ordered ZnSe0.25S0.75 (P-43m), substitutional tin impurity at the sulfur site, an ordered alloy by r2SCAN (remark: this charge state isn't settled) -> net atomic charge of Sn from Bader analysis, defect charge state +1 0.09 e
fluorinated rutile SnO2(110) slab with 9.3 surface F per nm², top Sn atom (originally bonded to 5 O and 1 F) carrying 3 HCOO (the surface has 3 F fewer), 1.29 nm² cell by r²SCAN+rVV10 (remark: a state may be metastable; sensitive to the slab's thickness) -> Bader charge on Sn 2.60 e, total Bader charge of the ligands -1.87 e, displacement of the Sn atom away from the surface 0.79 Å, shortest Sn–surface bond length 2.12 Å, number of surface bonds retained by the Sn atom 4
(001) surface of SnF4, top Sn atom (originally bonded to 6 F) carrying 3 OH (the surface has 3 F fewer), 1.65 nm² cell by r²SCAN+rVV10 -> Bader charge on Sn 2.77 e, total Bader charge of the ligands -1.85 e, displacement of the Sn atom away from the surface 0.13 Å, shortest Sn–surface bond length 2.08 Å, number of surface bonds retained by the Sn atom 1
InAlP2 (P-4m2), Sn on Al's site by r2SCAN -> net atomic charge of Sn from Bader analysis, defect charge state +1 1.09 e